First-principles data

| compound | symmetry | case | theory | remark | result |
|---|---|---|---|---|---|
| BaAg2Br8 | No. 97 | +2% uniaxial strain along [110] | DFT (r2SCAN) | doubtful: it relaxed to a cell whose proportions differ from the given one's by over 8%; without LO-TO splitting | highest zone-center phonon 244 cm-1 |
| Sc2AsSe | Pmmn | - | OFR2 | doubtful: it includes the strain energy of another functional's geometry | formation energy -1.67 eV/atom |
| CdZn2S2Se | No. 44 | - | PBEsol+U | - | calculated band gap 1.42 eV |
| Mg2Pt6B | Fm-3m | - | hybrid DFT (HSE06) | - | lowest optical phonon at the zone centre (negative if imaginary) 54.11 cm⁻¹ |
| CaLaRuNi | No. 38 | - | optB88-vdW | - | density of states within about 0.2 eV of the Fermi level 1.048 states/eV per atom; mean Fermi velocity 2.084 10⁵ m/s |
| MnCuGa | No. 194 | +0.8% biaxial strain in the (11-20) plane | HSEsol | - | calculated band gap 0.00 eV |
| chalcopyrite CdSiP2 | - | +1.2% uniaxial strain along [110] | DFT (r2SCAN) | - | volume 21.3 Å³/atom |
| ZrRu4Al3 | P4/mmm | - | MACE-MPA-0 (machine-learned potential) | - | formation energy -0.65 eV/atom |
| Mg3Hg2ZnS6 | No. 156 | - | hybrid DFT (HSE06) | - | volume 23.3 Å³/atom |
| YCu2Ga2 | I4/mmm | - | DFT (PBEsol) | without LO-TO splitting | highest zone-center phonon 252 cm-1 |
| La2Pt2Al | Immm | on the lattice of La2Ni2Al | DFT (r2SCAN) | - | lowest optical phonon at the zone centre (negative if imaginary) 82.93 cm⁻¹ |
| Nb2PtS4Se2 | No. 156 | - | rVV10 | - | volume 21.0 Å³/atom |
| LaIn3 | No. 139 | - | mBEEF | - | volume 27.5 Å³/atom |
| Ru3Sb2 | No. 164 | - | DFT (r2SCAN) | - | lowest optical phonon at the zone centre (negative if imaginary) 98.48 cm⁻¹ |
| Sr6ZrO8 | No. 225 | - | MACE-MPA-0 (machine-learned potential) | without LO-TO splitting | highest zone-center phonon 527 cm-1 |
| HfTaAg | No. 129 | - | hybrid DFT (HSE06) | - | density of states within about 0.2 eV of the Fermi level 0.642 states/eV per atom |